Simulation summary

formula  system  theory  remark  result
Ru in place of one Rh atom 4.0 Å below the Rh(110) surface  -  BEEF-vdW on rescaled rev-vdW-DF2 geometries  the same calculation in rev-vdW-DF2 missed its lab check on pure metals  E<sub>f</sub>(Ru_Rh) with respect to solid Ru and Rh 0.02 eV; energy of segregation from the corresponding site 5.2 Å deep to this site (negative if favorable) -0.02 eV
one C atom filling a single Ta vacancy 4.0 Å beneath the Al-terminated (110) facet of Al<sub>3</sub>Ta  structural relaxation displaces carbon from the site  RPBE on rescaled rev-vdW-DF2 geometries  the same calculation in rev-vdW-DF2 missed its lab check on pure metals  ΔE<sub>sub</sub> for C replacing Ta, with μ(C) = E(CH<sub>4</sub>, gas) − 2 E(H<sub>2</sub>, gas) and μ(Ta) = E(solid Ta) per atom 4.72 eV
single Ti-for-Al substitution 4.2 Å under the mixed Al–Ru termination of RuAl(110)  -  rev-vdW-DF2  this method missed its lab check on pure metals  E<sub>f</sub>(Ti_Al) with respect to solid Ti and Al -0.64 eV
N in place of one Si atom 5.1 Å below the Si-terminated C49-TiSi2(021) surface  axes a < c < b, N relaxes off the site  RPBE on rescaled rev-vdW-DF2 geometries  the same calculation in rev-vdW-DF2 missed its lab check on pure metals; the real surface would probably be partly covered by its own adatoms  energy change on replacing one silicon atom with nitrogen drawn from gaseous NH<sub>3</sub> less 3/2 H<sub>2</sub>, the removed atom going to solid silicon 3.15 eV
Al/Ir-terminated IrAl(110) with one outermost Al atom replaced by Zn  -  rev-vdW-DF2  this method missed its lab check on pure metals  E<sub>f</sub>(Zn_Al) with respect to solid Zn and Al 1.14 eV; energy of segregation from the corresponding site 4.4 Å deep to this site (negative if favorable) -0.21 eV
Pt_Si defect 4.4 Å beneath the Co/Si-terminated (100) surface of CoSi  -  BEEF-vdW on rescaled rev-vdW-DF2 geometries  the same calculation in rev-vdW-DF2 missed its lab check on pure metals; the clean slab may be magnetic  E<sub>f</sub>(Pt_Si) with respect to solid Pt and Si 2.22 eV
Br in place of one Si atom 4.2 Å below the Si-terminated MnP-type RhSi(011) surface  axes b < a < c  r2SCAN+rVV10 on rescaled rev-vdW-DF2 geometries  the same calculation in rev-vdW-DF2 missed its lab check on pure metals; a whole plane shifted sideways, so it may depend on the slab's size  incorporation energy of Br in place of Si (Br supplied by gaseous HBr minus ½ H<sub>2</sub>, displaced atom going to crystalline Si) 3.44 eV
substitutional germanium impurity on a host site 2.3 Å below the stepped (321) face of molybdenum  -  RPBE on rescaled rev-vdW-DF2 geometries  the same calculation in rev-vdW-DF2 missed its lab check on pure metals  E<sub>f</sub>(Ge_Mo) with respect to solid Ge and Mo 0.29 eV; energy of segregation from the corresponding site 4.0 Å deep to this site (negative if favorable) 0.11 eV
substitutional nickel impurity on a host site 0.8 Å below the stepped (10-15) face of ruthenium  -  r2SCAN+rVV10 on rescaled rev-vdW-DF2 geometries  the same calculation in rev-vdW-DF2 missed its lab check on pure metals  E<sub>f</sub>(Ni_Ru) referenced to solid Ru and FM bulk Ni 0.12 eV; energy of segregation from the corresponding site 3.9 Å deep to this site (negative if favorable) -0.31 eV
Ta_Sc defect 4.9 Å beneath the Al/Sc-terminated (111) surface of Al<sub>3</sub>Sc  -  rev-vdW-DF2  this method missed its lab check on pure metals  E<sub>f</sub>(Ta_Sc) with respect to solid Ta and Sc 0.98 eV
Zr in place of one Si atom 4.5 Å below the Si-terminated CoSi2(111) surface  -  r2SCAN+rVV10 on rescaled rev-vdW-DF2 geometries  the same calculation in rev-vdW-DF2 missed its lab check on pure metals; the thin clean slab is slightly more stable with its upper planes slid  E<sub>f</sub>(Zr_Si) with respect to solid Zr and Si 0.72 eV; energy of segregation from the corresponding site 6.1 Å deep to this site (negative if favorable) -0.03 eV
Ir(111) with one top-layer Ir atom replaced by C  structural relaxation displaces carbon from the site  r2SCAN+rVV10 on rescaled rev-vdW-DF2 geometries  the same calculation in rev-vdW-DF2 missed its lab check on pure metals; metastable, as the impurity lies lower away from the site  ΔE<sub>sub</sub> for C replacing Ir, with μ(C) = E(CH<sub>4</sub>, gas) − 2 E(H<sub>2</sub>, gas) and μ(Ir) = E(solid Ir) per atom 4.08 eV; energy of segregation from the corresponding site 4.4 Å deep to this site (negative if favorable) -0.74 eV